W5Ge3 [P63/mcm] by PET-OMat-S (machine-learned potential) => formation energy from the elements 0.33 eV/atom
Zr3Si3C4Ge2 [P3m1, no. 156] by DFT (LDA) (remark: doubtful: it includes the strain energy of another functional's geometry) => formation energy from the elements 0.05 eV/atom
NbTaSi2 [Pmm2, no. 25], at 2.5 GPa by AM05 => density of states within about 0.4 eV of the Fermi energy 0.471 states/eV per atom
Mg2TiGeO6 [R3, no. 146], +1% biaxial strain in the (0001) plane, other dimensions held by BLYP => mh* (harmonic average over directions) 1.786 m0
Ga7AlP3As5 [Pm, no. 6] by PET-OMAD-S (machine-learned potential) => average volume per atom 21.7 Å3/atom
Ga8Se7S [P3m1, no. 156], -3.6% biaxial strain in the (0001) plane, other dimensions held by PBE+D3(BJ) => average nearest-neighbour interatomic distance 2.418 Å, shortest Ga–neighbor distance in the first coordination shell 2.347 Å, largest Ga–ligand distance in the first coordination shell 2.432 Å
Hg6S3Se2Te [P3m1, no. 156] by PET-MAD-S 1.6 (machine-learned potential) => VRH shear modulus G 13.61 GPa, isotropic Young's modulus in the Voigt–Reuss–Hill (VRH) scheme 37.30 GPa, elastic stiffness c11 65.96 GPa, elastic stiffness c12 40.50 GPa, elastic stiffness c13 34.27 GPa, elastic stiffness c33 81.85 GPa
Cu4Co3Ni [P4/mmm, no. 123] by MACE-MPA-0 (machine-learned potential) => lowest optical phonon frequency at Γ (imaginary shown as negative) 74.86 cm⁻¹
Hf2WTiO8 [Pm, no. 6], -2.4% biaxial strain in the (001) plane by revPBE => density of states within about 0.4 eV of the Fermi energy 0.321 states/eV per atom, degree of spin polarisation around EF 27.55 %, largest local magnetic moment (spin contribution) 0.344 μ_B
SnTiN2Cl2 [Pmm2, no. 25] by PBE0 => calculated lowest direct bandgap 3.088 eV
α-quartz-type gallium arsenate, -0.8% uniaxial strain along [11-20] by HSE06@PBE => calculated band gap Eg 5.14 eV
GeGa2Te4 [R-3m, no. 166] by rev-vdW-DF2 => average volume per atom 27.2 Å3/atom
thortveitite-type Cd2As2O7 [C2/m] by DFT-PBE => As-site bond length averaged over the 4 nearest neighbours 1.712 Å
β-NaFeO2-type zinc germanium nitride, +1.5% shear strain between [001] and [010] by SCAN => calculated lowest direct bandgap 2.223 eV; vs observed: unstrained ZnGeN2 (Pna21): band gap = 3.4 eV (direct)
CuZn [Pm-3m, no. 221], on the lattice of AuZn by DFT-PBEsol => density of states within about 0.2 eV of the Fermi energy 0.279 states/eV per atom, average Fermi velocity 13.14 10⁵ m/s
Co2NiAg2CuAl6 [Pmm2, no. 25] by DFT-r2SCAN => density of states within about 0.4 eV of the Fermi energy 0.256 states/eV per atom, degree of spin polarisation around EF -7.71 %, largest local magnetic moment (spin contribution) 0.981 μ_B